DFT results

- missing O atom near the Si(001) interface with nitrided SiO2, z = 2.7 Å into a-SiO2 (z = 0 at interface 1), bonding neighbors: 2 Si: TASK (remark: one site in one model; the same calculation in HSE06 missed its lab check) spacing of the (q/q−1) and (q+1/q) charge transition levels, U_eff = ε(q/q−1) − ε(q+1/q), at q = +1 -0.34 eV
- aqueous oxidation of the Si-H bond of SiH(GeH3)2-H (a SiGe cluster model) by H2O2 with HCl, one-step oxidation by 1 molar preassociated etchant with 3 added explicit waters: LC-ωPBE-D3(BJ)/SMD//B3LYP-D4 (remark: this method missed its lab check) Gibbs free energy of the reactant complex relative to the separated reactants at 25 °C 30.6 kJ/mol, G_TS − G_reactants (separated reactants) for forming Si-O and H-O, breaking Si-H and O-O and transferring H, at 25 °C 162.2 kJ/mol, ΔG of the product complex vs. separated reactants (25 °C) -405.9 kJ/mol